DFT results

GGA-PBE gives titanium platinum silicide (TiPtSi₂) (Pmc2₁, no. 26) a lowest zone-center optical phonon frequency (negative if imaginary) of 60.80 cm⁻¹. GGA-PBE gives PbSnSTe (Cm, no. 8) a calculated band gap Eg of 0.39 eV. GGA-PBEsol predicts that the (001) surface plane of TiSiO₄ (titanium orthosilicate) (P2/c, no. 13) (4.5 Å thick film) has a specific surface energy of 1.33 J m-2. GGA-PBEsol predicts that Ca6Cu3Al20Sn (Cmm2) has a length of lattice vector a of 5.909 angstrom, a unit-cell edge length b of 17.71 angstrom and a unit-cell parameter c of 11.35 angstrom.